DFT results

* Mo2S2SeTe, isolated sheet, +0.8% biaxial strain in its plane: DFT-HSE06 fraction of incident light absorbed by the unsupported film at 589 nm 4.067 %, fraction of incident light absorbed by the unsupported film at 193 nm 15.26 %
* Pb2SeTe, isolated sheet, on the lattice of Sn2SeTe: sX-LDA fraction of incident light absorbed by the unsupported film at 589 nm 25.47 %, fraction of incident light absorbed by the unsupported film at 193 nm 6.702 %